SCAN+rVV10 run on FrLuS2 [P63/mmc] finished: formation energy per atom = -2.08 eV/atom